hybrid DFT (HSE06) gives Gd3YCu2O8 (space group Amm2) (remark: doubtful) a maximum spin magnetic moment on a single atom of 6.841 μB.